When monoclinic RbGeH3 (P21/m) is calculated with hybrid DFT (HSE06), the theoretical band gap is 3.17 eV.
When tetragonal CaSn (P4/mmm) is calculated with DFT-PBEsol, the theoretical band gap is 0.00 eV.
When RbYO2 (R-3m) is calculated with hybrid DFT (HSE06), the theoretical band gap is 5.16 eV.
When KZnBN2 (P4/mmm) is calculated with hybrid DFT (HSE06), the theoretical band gap is 2.97 eV.